Calculated properties

With DFT (PBEsol), we obtain for Ta2CO (P3m1, no. 156) a bulk modulus B0 of 222 GPa.
Calculations on LiPbSeI (R3m, no. 160) with r2SCAN meta-GGA yield a volume per atom of 28.9 Å3/atom.
With BEEF-vdW, we obtain for HfPdCuGe2 (I-4m2) a volume per atom of 16.5 Å3/atom.
Calculations on LiGaSeS (I212121, no. 24) ((001)-plane biaxial strain: +0.75%) with DFT (PBEsol) yield a volume per atom of 21.4 Å3/atom.
With r2SCAN meta-GGA, we obtain for BaZnCdO3 (Imm2) a volume per atom of 14.7 Å3/atom.
Calculations on ordered Ta2Si0.25Ge0.75 (P422, no. 89) with MACE-MPA-0 (machine-learned potential) (remark: without LO-TO splitting) yield a top zone-centre optical mode of 348 1/cm.
With DFT (PBEsol), we obtain for ordered BaZn0.5Cd0.5 (P4/mmm, no. 123) a volume per atom of 33.9 Å3/atom.
Calculations on ordered Ga1.5Al0.5PN (Pm, no. 6) with DFT-LDA (remark: doubtful: it includes the strain energy of another functional's geometry) yield a mixing enthalpy with respect to Pm Ga3AlP4 and Pm Ga3AlN4 of 171.1 meV/atom.
With WC, we obtain for Nb3V3Al2 (I4mm) (remark: doubtful: it includes the strain energy of another functional's geometry) a mixing enthalpy with respect to P4/mmm V3Al and P4/mmm Nb3Al of 54.22 meV/atom.
Calculations on ordered BiAl0.75Ga0.25O3 (P-1, no. 2) (in the Y4Al3GaO12 lattice) with HSE06 hybrid DFT yield an average nearest-neighbor distance of 1.963 angstrom and a mean distance between the bismuth site and the 8 closest atoms of 2.456 angstrom.
Calculations on SbAsSe3 (C2/m, no. 12) with rVV10 yield a volume per atom of 27.1 Å3/atom.
With LAK, we obtain for Mn2CoZn (P4mm, no. 99) (at 5 GPa) an electronic density of states near the Fermi level (within about 0.2 eV) of 0.753 states/eV per atom, a mean magnitude of the group velocity on the Fermi surface of 2.634 10⁵ m/s, a DOS spin polarization near EF of -53.56 % and a largest atomic spin magnetic moment of 3.749 Bohr magnetons.